At the r²SCAN+rVV10 level, monoclinic Au$_6$Si$_2$O$_7$ (space group C2/m) (in the Ag$_6$Si$_2$O$_7$ lattice) shows an electronic DOS in a window of about ±0.4 eV centered on the Fermi energy of 0.143 states/eV per atom.
At the PBEsol level, PtNi6Cu (space group P4/mmm) shows a volume of 11.1 Å^3/atom.
At the r²SCAN level, orthorhombic IrAsS (space group Pmn2$_1$) shows a volume of 17.0 Å^3/atom.
According to GAM, tetragonal CdSnTe$_2$ (space group P4/mmm) (in the PbSnTe$_2$ lattice) has a K$_0$ of 19 GPa.
At the HSE06 level, tetragonal perovskite SrHfO$_3$ (P = 3 GPa) shows a computed bandgap of 5.72 eV. Measurements on SrHfO3 (cubic perovskite, Pm-3m) at ambient pressure find a band gap of 6.1 eV.
At the MACE-MPA-0 (machine-learned potential) level, orthorhombic Ti$_5$Ir$_6$Cu (space group Immm) shows a K$_0$ of 231 GPa.
According to SevenNet-0 (machine-learned potential), Mg2LaSbO6 (space group R3) has a lowest zone-center optical phonon frequency (negative if imaginary) of 122.0 cm⁻¹.
According to r²SCAN+D3(BJ), triclinic C$_2$H$_5$PO$_2$ (space group P1) (P = 4 GPa) has a volume of 7.9 Å^3/atom.